pristine Cu(111), tricarbonyl(trimethylenemethane)ruthenium adsorbed on a full inhibitor layer of iodoethane (bound by EtI → C2H5* + I*; 2.7 per nm²), surface cell area 1.48 nm² by r²SCAN+rVV10 → shortest distance from the molecule's O to an inhibitor's I 3.69 Å, height of the precursor's Ru above the undisturbed layer's top heavy atom 3.4 Å, net Bader charge of the adsorbed molecule -0.02 e